amorphous InGaZnO4 of low density (5.53 g/cm³), O atom (bonded to 1 Ga and 2 Zn; 2.60 Å from the defect) at interstitial H (charge +1; as a hydroxyl; nearest metals Zn at 2.6 Å, In at 2.7 Å, In at 2.8 Å, Ga at 3.2 Å and Ga at 3.2 Å) / r2SCAN (remark: such values missed their lab check; a learned potential made the glass; includes a lasting rearrangement of the glass) / C_Q(¹⁷O) 4.63 MHz / asymmetry parameter of the nuclear quadrupole interaction 0.34
amorphous In-Ga-Zn oxide (In:Ga:Zn = 3:1:2), O atom (bonded to 1 In, 1 Ga and 1 Zn; 3.43 Å from the defect) at an O vacancy holding one H (charge -1; as H on metal; the missing O was bonded to 3 In; nearest metals In at 1.5 Å, In at 2.2 Å, Ga at 2.5 Å, In at 2.7 Å and In at 3.5 Å) / HSE06 on r²SCAN geometries (remark: such values missed their lab check; a learned potential made the glass; it may ionize in a larger cell; metals trap two of the electrons, and in HSE06 such forms are almost never as stable as charge +1; includes a lasting rearrangement of the glass) / C_Q(¹⁷O) 3.21 MHz
amorphous In-Ga-Zn oxide (In:Ga:Zn = 2:1:1), O atom (bonded to 1 In, 1 Ga and 2 Zn at 1.92 to 2.26 Å), defect-free, quenched sample 3 / HSE06 on r²SCAN geometries (remark: such values missed their lab check; a learned potential made the glass) / C_Q(¹⁷O) 3.19 MHz
amorphous In-Zn oxide (In:Zn = 1:2), O atom (bonded to 1 In and 3 Zn at 1.91 to 2.18 Å) (the higher in coupling of 2 such), defect-free, quenched sample 1 / r2SCAN (remark: such values missed their lab check; a learned potential made the glass) / C_Q(¹⁷O) 4.08 MHz / asymmetry parameter of the nuclear quadrupole interaction 0.10
amorphous In-Ga-Zn oxide (In:Ga:Zn = 1:3:6), O atom (bonded to 1 In, 1 Ga and 2 Zn; 3.07 Å from the defect) at interstitial H (charge -1; as H on metal; nearest metals Ga at 1.6 Å, Ga at 2.3 Å, Zn at 2.6 Å, Zn at 3.1 Å and Zn at 3.3 Å) / r2SCAN (remark: such values missed their lab check; a learned potential made the glass; usually not the lowest form at this charge; the sign means little, as η is near 1) / C_Q(¹⁷O) -2.72 MHz / asymmetry parameter of the nuclear quadrupole interaction 0.94
amorphous multicomponent oxide with In, Ga and Zn cations in a mole ratio of 5:1:3, O atom (bonded to 2 In, 1 Ga and 1 Zn; 2.86 Å from the defect) (the lower in coupling of 2 such) at an O vacancy holding one H (charge +1; as H on metal; the missing O was bonded to 2 In and 1 Zn; nearest metals In at 2.1 Å, In at 2.1 Å, Zn at 2.2 Å, In at 3.2 Å and Zn at 3.2 Å) / HSE06 on r²SCAN geometries (remark: such values missed their lab check; a learned potential made the glass) / C_Q(¹⁷O) -1.48 MHz
amorphous multicomponent oxide with In, Ga and Zn cations in a mole ratio of 1:3:2, O atom (bonded to 1 In, 2 Ga and 1 Zn; 3.57 Å from the defect) at interstitial H (charge -1; as H on metal; nearest metals Zn at 1.6 Å, Ga at 2.2 Å, Zn at 2.7 Å, Ga at 2.9 Å and In at 3.0 Å) / LAK on r²SCAN geometries (remark: such values missed their lab check; a learned potential made the glass; usually not the lowest form at this charge) / C_Q(¹⁷O) -1.67 MHz
amorphous multicomponent oxide with In, Ga and Zn cations in a mole ratio of 1:1:2, O atom (bonded to 1 In, 1 Ga and 2 Zn; 2.85 Å from the defect) at an O vacancy holding one H (charge -1; as H on metal; the missing O was bonded to 1 Ga and 2 Zn; nearest metals Ga at 1.8 Å, Zn at 2.0 Å, Zn at 2.6 Å, Zn at 3.2 Å and Zn at 3.7 Å) / HSE06 on r²SCAN geometries (remark: such values missed their lab check; a learned potential made the glass; it may ionize in a larger cell; metals trap two of the electrons, and in HSE06 such forms are almost never as stable as charge +1; includes a lasting rearrangement of the glass) / C_Q(¹⁷O) -3.29 MHz
non-crystalline Ga2O3, O atom (bonded to 3 Ga; to 4 Ga without the defect; 3.63 Å from the defect) at interstitial H (charge +1; as a hydroxyl; nearest metals Ga at 2.4 Å, Ga at 2.5 Å, Ga at 3.0 Å, Ga at 3.3 Å and Ga at 3.4 Å) / HSE06 on r²SCAN geometries (remark: such values missed their lab check; a learned potential made the glass) / C_Q(¹⁷O) 3.26 MHz
amorphous multicomponent oxide with In, Ga and Zn cations in a mole ratio of 4:2:3, O atom (bonded to 1 In, 2 Ga and 1 Zn; 2.98 Å from the defect) at an O vacancy (charge 0; the missing O was bonded to 2 In and 1 Ga; nearest metals Ga at 1.6 Å, In at 1.8 Å, In at 1.9 Å, In at 3.1 Å and Ga at 3.3 Å) / HSE06 on r²SCAN geometries (remark: such values missed their lab check; a learned potential made the glass) / C_Q(¹⁷O) -3.54 MHz
amorphous multicomponent oxide with In, Ga and Zn cations in a mole ratio of 1:2:1, O atom (bonded to 1 In and 2 Ga; 2.78 Å from the defect) at an O vacancy (charge +2; the missing O was bonded to 2 Ga and 1 Zn; nearest metals Zn at 2.2 Å, Ga at 2.3 Å, Ga at 2.3 Å, Ga at 3.0 Å and Ga at 3.2 Å) / LAK on r²SCAN geometries (remark: such values missed their lab check; a learned potential made the glass) / C_Q(¹⁷O) 3.40 MHz
amorphous Ga-Zn mixed oxide with a molar Ga-to-Zn ratio of 1:2, O atom (of a hydroxyl; neighbours Zn at 2.06 Å (which has 4 O), Zn at 2.21 Å (4 O), Zn at 2.30 Å (5 O); H at 0.973 Å; 0.97 Å from the defect) at interstitial H (charge +1; as a hydroxyl; nearest metals Zn at 2.5 Å, Zn at 2.5 Å, Zn at 2.7 Å, Zn at 2.9 Å and Zn at 3.2 Å) / r2SCAN (remark: such values missed their lab check; a learned potential made the glass; includes a lasting rearrangement of the glass) / C_Q(¹⁷O) -6.14 MHz / asymmetry parameter of the nuclear quadrupole interaction 0.43
non-crystalline In2O3, O atom (of a hydroxyl; neighbours In at 2.19 Å (which has 5 O), In at 2.24 Å (7 O), In at 2.28 Å (6 O); H at 1.004 Å; 1.0 Å from the defect) at interstitial H (charge -1; as a hydroxyl; nearest metals In at 2.4 Å, In at 2.5 Å, In at 2.6 Å, In at 2.8 Å and In at 3.1 Å) / LAK on r²SCAN geometries (remark: such values missed their lab check; a learned potential made the glass; the structure isn't a minimum in HSE06; metals trap two of the electrons, and in HSE06 such forms are almost never as stable as charge +1; includes a lasting rearrangement of the glass) / C_Q(¹⁷O) -3.71 MHz / asymmetry parameter of the nuclear quadrupole interaction 0.58
amorphous In-Ga mixed oxide with a molar In-to-Ga ratio of 1:2, O atom (bonded to 1 In and 2 Ga; 3.87 Å from the defect) at an O vacancy (charge +2; the missing O was bonded to 1 In and 2 Ga; nearest metals In at 1.9 Å, Ga at 2.0 Å, Ga at 2.1 Å, In at 3.3 Å and In at 3.4 Å) / r2SCAN (remark: such values missed their lab check; a learned potential made the glass; includes a lasting rearrangement of the glass) / C_Q(¹⁷O) 5.76 MHz / asymmetry parameter of the nuclear quadrupole interaction 0.40
amorphous multicomponent oxide with In, Ga and Zn cations in a mole ratio of 2:1:3, O atom (bonded to 1 In, 1 Ga and 1 Zn at 1.84 to 2.14 Å), non-defective cell, melt-quench realization 1 / r²SCAN with semicore states (remark: such values missed their lab check; a learned potential made the glass) / C_Q(¹⁷O) 4.73 MHz